DFT results

* MoPd2NiGe2 in P-4m2, -2.4% biaxial strain in the (100) plane, other dimensions held: r²SCAN (remark: doubtful: the cells may differ in a second way, such as a distortion that only some of them made, so their differences needn't come from the stated change) density of states within about 0.2 eV of the Fermi level 0.911 states/eV per atom, energy relative to the unstrained cell 21.85 meV/atom